Calculated properties

## TiC in Fm-3m, no. 225, vacancy-mediated migration of sodium, Ti-site substitutional–vacancy pair, vacancy also on the Ti site
DFT-r2SCAN results
remark: this method missed its lab check; a lower path may be missing
activation energy for diffusion with a frozen-in vacancy concentration: 2.41 eV

## NbN in P-6m2, no. 187, vacancy-mediated migration of bismuth, Nb-site substitutional–vacancy pair, vacancy also on the Nb site
optB86b-vdW on r2SCAN geometries results
remark: the same calculation in r2SCAN missed its lab check
activation energy for diffusion with a frozen-in vacancy concentration: 2.50 eV

## ScAl in Pm-3m, Fe migration by the vacancy mechanism, on Al's site, paired with a vacancy of Al
RPBE on r2SCAN geometries results
remark: the same calculation in r2SCAN missed its lab check; the whole cell distorts, so it may depend on the cell's size; an upper bound
activation energy for diffusion with a frozen-in vacancy concentration: 2.45 eV

## NiSi2 in Fm-3m, no. 225, vacancy-mediated migration of calcium, Si-site substitutional–vacancy pair, vacancy also on the Si site
optB86b-vdW on r2SCAN geometries results
remark: the same calculation in r2SCAN missed its lab check
activation energy for diffusion with a frozen-in vacancy concentration: 0.70 eV

## Ti2AlN in P63/mmc, no. 194, vacancy-mediated migration of palladium, Al-site substitutional–vacancy pair, vacancy also on the Al site
RPBE on r2SCAN geometries results
remark: the same calculation in r2SCAN missed its lab check
activation energy for diffusion with a frozen-in vacancy concentration: 0.79 eV

## Ni2Al3 in P-3m1, no. 164, vacancy-mediated migration of indium, begun from In on an Ni site and an Ni vacancy, lowest pair configuration with In relocated to an Al site
RPBE on r2SCAN geometries results
remark: the same calculation in r2SCAN missed its lab check; an upper bound
activation energy for diffusion with a frozen-in vacancy concentration: 1.41 eV

## NiAl in Pm-3m, no. 221, vacancy-mediated migration of bismuth, begun from Bi on an Ni site and an Ni vacancy, lowest pair configuration with Bi relocated to an Al site
PBEsol on r2SCAN geometries results
remark: the same calculation in r2SCAN missed its lab check; may not be converged with the cell's size; an upper bound
activation energy for diffusion with a frozen-in vacancy concentration: 1.74 eV

## HfN in Fm-3m, no. 225, vacancy-mediated migration of chromium, Hf-site substitutional–vacancy pair, vacancy also on the Hf site
PBEsol on r2SCAN geometries results
remark: the same calculation in r2SCAN missed its lab check
activation energy for diffusion with a frozen-in vacancy concentration: 3.23 eV

## Mo3Si in Pm-3n, no. 223, vacancy-mediated migration of gallium, Mo-site substitutional–vacancy pair, vacancy also on the Mo site
optB86b-vdW on r2SCAN geometries results
remark: the same calculation in r2SCAN missed its lab check; an upper bound
activation energy for diffusion with a frozen-in vacancy concentration: 1.63 eV

## TaC in Fm-3m, no. 225, vacancy-mediated migration of palladium, C-site substitutional–vacancy pair, vacancy also on the C site
PBEsol on r2SCAN geometries results
remark: the same calculation in r2SCAN missed its lab check
activation energy for diffusion with a frozen-in vacancy concentration: 3.08 eV

## NbSi2 in P6222, Cd migration by the vacancy mechanism, on Si's site, paired with a vacancy of Si
DFT-r2SCAN results
remark: this method missed its lab check
activation energy for diffusion with a frozen-in vacancy concentration: 0.72 eV